DFT results

compound, space group, theory, result
ClO2, Pbca, r²SCAN+rVV10, hole mass (along b) 1.8 m_e; hole mass (along c) 2.2 m_e; hole mass (along a) 4.1 m_e
Y3NiRh, P21/m, r²SCAN, absorption of a small sphere in water (400 to 700 nm) 17 μm²/μm³; absorption of a small sphere in water (700 to 1350 nm) 5.6 μm²/μm³
monoclinic La-Ni-Cu compound La3Ni4Cu2, C2/m, r²SCAN, interband ε2 (0.5 eV) 59; interband ε2 (0.75 eV) 31; interband ε2 (1 eV) 26; interband ε2 (1.25 eV) 28; interband ε2 (1.5 eV) 31; interband ε2 (2 eV) 24
orthorhombic vanadium oxide VO2, Pnma, r²SCAN+U, other spins edge below the valence band top 1.48 eV; other spins edge above the conduction band bottom 0.85 eV
orthorhombic Rb2UOS3, Immm, r²SCAN+rVV10, energy of formation -1.9 eV per atom
monoclinic potassium iron oxide K17Fe5O16, Cm, HSE, sizes of the largest moments within atomic spheres (Fe) 3.73 μB; sizes of the largest moments within atomic spheres (O) 0.21 μB
Cs2HgTaBr6, Pmmn, r²SCAN+rVV10, mean Bader basin volume (Cs) 39.0 Å³; mean Bader basin volume (Hg) 43.0 Å³; mean Bader basin volume (Ta) 13.5 Å³; mean Bader basin volume (Br) 37.4 Å³
Y2(SeO3)3, P-1, r²SCAN, mean Bader charge (Y) 2.34 e; mean Bader charge (Se) 2.09 e; mean Bader charge (O) -1.22 e
tetragonal Mn-Ni-Cu compound MnNiCu2, I-4m2, r²SCAN, colour CIELAB (L*) 79; colour CIELAB (a*) -1; colour CIELAB (b*) 3; colour CIELAB (C*) 3
tetragonal yttrium iron iridium silicide Y2FeIrSi2, P-4m2, r²SCAN, mean Bader basin volume (Y) 16.8 Å³; mean Bader basin volume (Fe) 13.2 Å³; mean Bader basin volume (Ir) 22.5 Å³; mean Bader basin volume (Si) 20.5 Å³
orthorhombic copper manganese sulfide Cu3MnS4, Pmn21, r²SCAN, plasma frequency 1.78 eV; rms Fermi velocity 2.30 ×10⁵ m/s; resistivity times mean free path 39.6 ×10⁻¹⁶ Ω m²; lowest plasma frequency 1.26 eV; highest plasma frequency 2.18 eV; resistivity times mean free path along best axis 29.1 ×10⁻¹⁶ Ω m²
monoclinic Pb6Se5S, C2/m, r²SCAN+rVV10, mean electron mass 0.17 electron masses